formula; method; remark; result
amorphous Ti45Zn31Ba15Ta9 oxide; r²SCAN with HSE06's shift; a learned potential made the glass; "calculated Tauc gap 4.40 eV; refractive index at 633 nm 2.122"
amorphous lanthanum hafnium oxynitride (Hf/(La+Hf) = 0.3, N/(N+O) = 0.1); r2SCAN; a learned potential made the glass; static dielectric constant 25.1
amorphous Si50S30Se20; r²SCAN+rVV10; a learned potential made the glass; "density 2.453 g/cm³; Young's modulus 32.3 GPa; mean coordination 3.01; mean bond length 2.258 Å; formation energy -0.323 eV/atom"
amorphous Si36H35N29 at 2.274 g/cm³; r²SCAN with HSE06's shift; "a learned potential made the glass; this method failed a lab check: refractive index"; refractive index at 633 nm 2.171
amorphous In0.05Ge0.32Sb0.12Se0.51; r2SCAN; a learned potential made the glass; static dielectric constant 21.5
amorphous Nb0.47Al0.4Ti0.13O2.04; r²SCAN with HSE06's shift; a learned potential made the glass; "calculated Tauc gap 4.24 eV; refractive index at 633 nm 2.034"
amorphous Si0.33Se0.67; r²SCAN with HSE06's shift; "a learned potential made the glass; this method failed a lab check: Tauc gap, between like materials"; calculated Tauc gap 2.59 eV
amorphous Si35Ti7Te58 oxide; r2SCAN; a learned potential made the glass; static dielectric constant 13.5
amorphous Ta82Mg12Hf6 oxide; r²SCAN with HSE06's shift; a learned potential made the glass; "calculated Tauc gap 4.74 eV; refractive index at 633 nm 2.034"
amorphous Ge0.42Te0.29Se0.29; r²SCAN with HSE06's shift; a learned potential made the glass; refractive index at 1550 nm 3.727
amorphous Al0.56Zr0.25Hf0.19O1.72; r2SCAN; a learned potential made the glass; static dielectric constant 13.2
amorphous Si0.39Zr0.31Ta0.3O2.15; r²SCAN+rVV10; a learned potential made the glass; "density 4.853 g/cm³; Young's modulus 82.8 GPa; mean coordination of the cations 5.09; mean bond length 1.908 Å; formation energy -3.16 eV/atom"
amorphous silicon strontium oxynitride (Sr/(Si+Sr) = 0.21, N/(N+O) = 0.62); r2SCAN; a learned potential made the glass; static dielectric constant 9.04
amorphous Zn0.64Sn0.36Ox; r²SCAN+rVV10; a learned potential made the glass; "density 6.175 g/cm³; Young's modulus 107 GPa; mean coordination of the cations 4.90; mean bond length 2.029 Å; formation energy -1.65 eV/atom"
amorphous Si0.68Al0.19Ge0.13O1.91; r2SCAN; a learned potential made the glass; static dielectric constant 4.30
amorphous Si0.82B0.18O1.91; r2SCAN; a learned potential made the glass; static dielectric constant 3.73
amorphous Fe58Co30B6P6; r2SCAN; a learned potential made the glass; "density 7.722 g/cm³; mean coordination 12.4; mean bond length 2.524 Å; formation energy 0.0104 eV/atom"
amorphous Ge23Te48Se29; r2SCAN; a learned potential made the glass; static dielectric constant 18.3
amorphous Zr0.64Sr0.21La0.15O1.72; r2SCAN; a learned potential made the glass; static dielectric constant 19.7
amorphous Zn0.52Sn0.48Ox; r²SCAN with HSE06's shift; a learned potential made the glass; refractive index at 633 nm 2.076
amorphous As0.37Te0.17Se0.46; r²SCAN with HSE06's shift; "a learned potential made the glass; this method failed a lab check: Tauc gap, between like materials"; calculated Tauc gap 1.36 eV
amorphous silicon strontium oxynitride (Sr/(Si+Sr) = 0.17, N/(N+O) = 0.67); r2SCAN; a learned potential made the glass; static dielectric constant 8.62
amorphous Si71Ti17Na12 oxide; r²SCAN with HSE06's shift; a learned potential made the glass; "calculated Tauc gap 4.85 eV; refractive index at 633 nm 1.585"
amorphous Ti51Al49 oxide; r²SCAN+rVV10; a learned potential made the glass; "density 3.668 g/cm³; Young's modulus 148 GPa; mean coordination of the cations 5.26; mean bond length 1.893 Å; formation energy -3.26 eV/atom"